First-principles data

With WC, we obtain for NbMo5 [Cmmm] (remark: without LO-TO splitting) a highest Γ-point phonon frequency of 273 1/cm.
With DFT-r2SCAN, we obtain for TiMnF6 [Fm-3m] (+1% [111] uniaxial strain) a calculated energy band gap of 1.74 eV.
Calculations on SnIn2Cu4Au [Pmm2] with r²SCAN+SOC (remark: doubtful: it includes the strain energy of another functional's geometry) yield a formation energy from the elements of 0.04 eV/atom.
Calculations on Ir2YLaB2N2 [P4mm] with PET-OMat-S (machine-learned potential) yield a lowest ω_opt(Γ) (< 0 if imaginary) of 87.53 1/cm.